{"compound": "Fe1 O10 P2 V2", "space_group": "P21/c, No. 14", "method": "r2SCAN+U", "bulk over shear modulus": 1.92, "longitudinal sound speed [km/s]": 6.86, "transverse sound speed [km/s]": 3.81, "mean sound speed [km/s]": 4.24, "Debye temperature [K]": 559, "minimum lattice thermal conductivity [W/(m K)]": 1.6}
{"compound": "Co1 Mn2 Se4", "space_group": "C2/m, No. 12", "method": "r2SCAN meta-GGA", "remark": "metallic, and in good metals electrons carry most of the heat", "bulk over shear modulus": 2.40, "longitudinal sound speed [km/s]": 4.32, "transverse sound speed [km/s]": 2.24, "mean sound speed [km/s]": 2.50, "Debye temperature [K]": 280, "minimum lattice thermal conductivity [W/(m K)]": 0.69}
{"compound": "Cu1 Dy1 O1 Se1", "space_group": "P4/nmm, No. 129", "method": "r2SCAN meta-GGA", "bulk over shear modulus": 2.26, "longitudinal sound speed [km/s]": 4.26, "transverse sound speed [km/s]": 2.25, "mean sound speed [km/s]": 2.51, "Debye temperature [K]": 295, "minimum lattice thermal conductivity [W/(m K)]": 0.76}
{"compound": "Ag5 Y1 Zn2", "space_group": "Immm, No. 71", "method": "r2SCAN meta-GGA", "remark": "metallic, and in good metals electrons carry most of the heat", "bulk over shear modulus": 3.99, "longitudinal sound speed [km/s]": 3.71, "transverse sound speed [km/s]": 1.61, "mean sound speed [km/s]": 1.81, "Debye temperature [K]": 203, "minimum lattice thermal conductivity [W/(m K)]": 0.55}
{"compound": "Al1 Au2 Ga1 Sr1", "space_group": "P4/nmm, No. 129", "method": "r2SCAN meta-GGA", "remark": "metallic, and in good metals electrons carry most of the heat", "bulk over shear modulus": 2.69, "longitudinal sound speed [km/s]": 3.64, "transverse sound speed [km/s]": 1.82, "mean sound speed [km/s]": 2.04, "Debye temperature [K]": 219, "minimum lattice thermal conductivity [W/(m K)]": 0.53}
{"compound": "Ga1 Si1 Y1", "space_group": "I41md, No. 109", "method": "r2SCAN meta-GGA", "remark": "metallic, and in good metals electrons carry most of the heat", "bulk over shear modulus": 1.63, "longitudinal sound speed [km/s]": 5.69, "transverse sound speed [km/s]": 3.30, "mean sound speed [km/s]": 3.66, "Debye temperature [K]": 404, "minimum lattice thermal conductivity [W/(m K)]": 0.94}
{"compound": "ordered Ga0.5Al0.5Sb", "space_group": "P-4m2, No. 115", "method": "r2SCAN+rVV10", "bulk over shear modulus": 1.70, "longitudinal sound speed [km/s]": 4.54, "transverse sound speed [km/s]": 2.61, "mean sound speed [km/s]": 2.90, "Debye temperature [K]": 281, "minimum lattice thermal conductivity [W/(m K)]": 0.58}
{"compound": "Ca2Ni6As5", "space_group": "I4/mmm", "method": "r2SCAN meta-GGA", "remark": "metallic, and in good metals electrons carry most of the heat", "bulk over shear modulus": 2.33, "longitudinal sound speed [km/s]": 4.99, "transverse sound speed [km/s]": 2.61, "mean sound speed [km/s]": 2.91, "Debye temperature [K]": 348, "minimum lattice thermal conductivity [W/(m K)]": 0.91}
{"compound": "C16H16N2O4", "space_group": "P-1", "method": "r2SCAN+rVV10", "bulk over shear modulus": 2.58, "longitudinal sound speed [km/s]": 3.89, "transverse sound speed [km/s]": 1.97, "mean sound speed [km/s]": 2.21, "Debye temperature [K]": 320, "minimum lattice thermal conductivity [W/(m K)]": 1.0}
{"compound": "Al3 Cu1 Hf3 Ni2", "space_group": "P-62m, No. 189", "method": "r2SCAN meta-GGA", "remark": "metallic, and in good metals electrons carry most of the heat", "bulk over shear modulus": 3.05, "longitudinal sound speed [km/s]": 4.81, "transverse sound speed [km/s]": 2.30, "mean sound speed [km/s]": 2.59, "Debye temperature [K]": 308, "minimum lattice thermal conductivity [W/(m K)]": 0.84}
{"compound": "Ca2 Pt3 Rh1 Sn4", "space_group": "P-4m2, No. 115", "method": "r2SCAN meta-GGA", "remark": "metallic, and in good metals electrons carry most of the heat", "bulk over shear modulus": 4.49, "longitudinal sound speed [km/s]": 3.70, "transverse sound speed [km/s]": 1.53, "mean sound speed [km/s]": 1.74, "Debye temperature [K]": 185, "minimum lattice thermal conductivity [W/(m K)]": 0.48}
{"compound": "Ag1 La3 O6", "space_group": "P2/m, No. 10", "method": "r2SCAN meta-GGA", "bulk over shear modulus": 2.78, "longitudinal sound speed [km/s]": 5.16, "transverse sound speed [km/s]": 2.54, "mean sound speed [km/s]": 2.85, "Debye temperature [K]": 341, "minimum lattice thermal conductivity [W/(m K)]": 0.92}
{"compound": "In1 La2 O1 Sr1", "space_group": "P4/mmm, No. 123", "method": "r2SCAN+rVV10", "remark": "metallic, and in good metals electrons carry most of the heat", "bulk over shear modulus": 1.55, "longitudinal sound speed [km/s]": 4.33, "transverse sound speed [km/s]": 2.55, "mean sound speed [km/s]": 2.83, "Debye temperature [K]": 283, "minimum lattice thermal conductivity [W/(m K)]": 0.59}
{"compound": "Ca1 Ni2 P2 Y1", "space_group": "P-3m1, No. 164", "method": "r2SCAN meta-GGA", "remark": "metallic, and in good metals electrons carry most of the heat", "bulk over shear modulus": 1.86, "longitudinal sound speed [km/s]": 6.17, "transverse sound speed [km/s]": 3.45, "mean sound speed [km/s]": 3.84, "Debye temperature [K]": 443, "minimum lattice thermal conductivity [W/(m K)]": 1.1}
{"compound": "ordered YTe0.5S0.5", "space_group": "R3m, No. 160", "method": "r2SCAN+rVV10", "remark": "metallic, and in good metals electrons carry most of the heat", "bulk over shear modulus": 1.62, "longitudinal sound speed [km/s]": 5.14, "transverse sound speed [km/s]": 2.99, "mean sound speed [km/s]": 3.32, "Debye temperature [K]": 339, "minimum lattice thermal conductivity [W/(m K)]": 0.73}
{"compound": "Ir2 La6 Pt1", "space_group": "P-31m, No. 162", "method": "r2SCAN meta-GGA", "remark": "metallic, and in good metals electrons carry most of the heat", "bulk over shear modulus": 3.24, "longitudinal sound speed [km/s]": 3.13, "transverse sound speed [km/s]": 1.46, "mean sound speed [km/s]": 1.65, "Debye temperature [K]": 152, "minimum lattice thermal conductivity [W/(m K)]": 0.32}
{"compound": "Ca1 Sb4 V3", "space_group": "Fmmm, No. 69", "method": "r2SCAN meta-GGA", "remark": "metallic, and in good metals electrons carry most of the heat", "bulk over shear modulus": 1.21, "longitudinal sound speed [km/s]": 4.23, "transverse sound speed [km/s]": 2.65, "mean sound speed [km/s]": 2.92, "Debye temperature [K]": 312, "minimum lattice thermal conductivity [W/(m K)]": 0.68}
{"compound": "Ba2 Ca1 Mg1", "space_group": "P4/mmm, No. 123", "method": "r2SCAN meta-GGA", "remark": "metallic, and in good metals electrons carry most of the heat", "bulk over shear modulus": 1.88, "longitudinal sound speed [km/s]": 2.82, "transverse sound speed [km/s]": 1.58, "mean sound speed [km/s]": 1.75, "Debye temperature [K]": 143, "minimum lattice thermal conductivity [W/(m K)]": 0.25}
{"compound": "ThPb3", "space_group": "Pm-3m", "method": "r2SCAN meta-GGA", "remark": "metallic, and in good metals electrons carry most of the heat", "bulk over shear modulus": 4.38, "longitudinal sound speed [km/s]": 2.63, "transverse sound speed [km/s]": 1.10, "mean sound speed [km/s]": 1.24, "Debye temperature [K]": 120, "minimum lattice thermal conductivity [W/(m K)]": 0.28}
{"compound": "ScPd2Ga2Sn", "space_group": "P-3m1", "method": "r2SCAN meta-GGA", "remark": "metallic, and in good metals electrons carry most of the heat", "bulk over shear modulus": 8.13, "longitudinal sound speed [km/s]": 3.69, "transverse sound speed [km/s]": 1.20, "mean sound speed [km/s]": 1.36, "Debye temperature [K]": 156, "minimum lattice thermal conductivity [W/(m K)]": 0.50}
{"compound": "Mg1 Ni3 Zn4", "space_group": "P4/mmm, No. 123", "method": "r2SCAN meta-GGA", "remark": "metallic, and in good metals electrons carry most of the heat", "bulk over shear modulus": 2.67, "longitudinal sound speed [km/s]": 4.98, "transverse sound speed [km/s]": 2.49, "mean sound speed [km/s]": 2.80, "Debye temperature [K]": 357, "minimum lattice thermal conductivity [W/(m K)]": 1.0}
{"compound": "Hg1 Te1", "space_group": "Pnma, No. 62", "method": "r2SCAN+rVV10", "bulk over shear modulus": 2.49, "longitudinal sound speed [km/s]": 2.05, "transverse sound speed [km/s]": 1.05, "mean sound speed [km/s]": 1.17, "Debye temperature [K]": 109, "minimum lattice thermal conductivity [W/(m K)]": 0.22, "experiment": "Hg1 Te1 (F-43m): longitudinal speed of sound = 2.76 km/s (298 K); Hg1 Te1 (zinc blende, F-43m): Debye temperature = 142 K (from elastic constants)"}
{"compound": "Mg6ZnAl", "space_group": "P-6m2", "method": "r2SCAN meta-GGA", "remark": "metallic, and in good metals electrons carry most of the heat", "bulk over shear modulus": 2.16, "longitudinal sound speed [km/s]": 5.61, "transverse sound speed [km/s]": 3.00, "mean sound speed [km/s]": 3.35, "Debye temperature [K]": 367, "minimum lattice thermal conductivity [W/(m K)]": 0.87}
{"compound": "Au1 Rh2 Ru1", "space_group": "P4/mmm, No. 123", "method": "r2SCAN meta-GGA", "remark": "metallic, and in good metals electrons carry most of the heat", "bulk over shear modulus": 2.21, "longitudinal sound speed [km/s]": 5.21, "transverse sound speed [km/s]": 2.77, "mean sound speed [km/s]": 3.09, "Debye temperature [K]": 377, "minimum lattice thermal conductivity [W/(m K)]": 1.0}
{"compound": "S5 Sn1 Sr2", "space_group": "P21212, No. 18", "method": "r2SCAN meta-GGA", "bulk over shear modulus": 1.71, "longitudinal sound speed [km/s]": 4.61, "transverse sound speed [km/s]": 2.65, "mean sound speed [km/s]": 2.94, "Debye temperature [K]": 304, "minimum lattice thermal conductivity [W/(m K)]": 0.67}
{"compound": "Ca4SbNSe", "space_group": "Cmcm", "method": "r2SCAN+rVV10", "bulk over shear modulus": 1.45, "longitudinal sound speed [km/s]": 5.38, "transverse sound speed [km/s]": 3.23, "mean sound speed [km/s]": 3.57, "Debye temperature [K]": 366, "minimum lattice thermal conductivity [W/(m K)]": 0.78}
{"compound": "Ca8 Cu3 In4 N5", "space_group": "Immm, No. 71", "method": "r2SCAN meta-GGA", "remark": "metallic, and in good metals electrons carry most of the heat", "bulk over shear modulus": 1.74, "longitudinal sound speed [km/s]": 5.09, "transverse sound speed [km/s]": 2.91, "mean sound speed [km/s]": 3.23, "Debye temperature [K]": 357, "minimum lattice thermal conductivity [W/(m K)]": 0.84}
{"compound": "As1 Ba1 Li1", "space_group": "P-6m2, No. 187", "method": "r2SCAN+rVV10", "bulk over shear modulus": 1.48, "longitudinal sound speed [km/s]": 4.01, "transverse sound speed [km/s]": 2.39, "mean sound speed [km/s]": 2.64, "Debye temperature [K]": 263, "minimum lattice thermal conductivity [W/(m K)]": 0.55}
{"compound": "TeSe2", "space_group": "R-3m", "method": "r2SCAN+rVV10", "bulk over shear modulus": 2.01, "longitudinal sound speed [km/s]": 2.97, "transverse sound speed [km/s]": 1.63, "mean sound speed [km/s]": 1.81, "Debye temperature [K]": 178, "minimum lattice thermal conductivity [W/(m K)]": 0.38}
{"compound": "Y2AgO4", "space_group": "I4/mmm", "method": "r2SCAN meta-GGA", "remark": "metallic, and in good metals electrons carry most of the heat", "bulk over shear modulus": 3.58, "longitudinal sound speed [km/s]": 5.71, "transverse sound speed [km/s]": 2.58, "mean sound speed [km/s]": 2.91, "Debye temperature [K]": 365, "minimum lattice thermal conductivity [W/(m K)]": 1.1}
{"compound": "Ga1 Mg2 Rh3", "space_group": "Cmmm, No. 65", "method": "r2SCAN meta-GGA", "remark": "metallic, and in good metals electrons carry most of the heat", "bulk over shear modulus": 1.85, "longitudinal sound speed [km/s]": 5.60, "transverse sound speed [km/s]": 3.14, "mean sound speed [km/s]": 3.49, "Debye temperature [K]": 429, "minimum lattice thermal conductivity [W/(m K)]": 1.1}
{"compound": "Nb1 Rh1 S4", "space_group": "Pmn21, No. 31", "method": "r2SCAN+rVV10", "bulk over shear modulus": 1.98, "longitudinal sound speed [km/s]": 4.09, "transverse sound speed [km/s]": 2.24, "mean sound speed [km/s]": 2.50, "Debye temperature [K]": 278, "minimum lattice thermal conductivity [W/(m K)]": 0.67}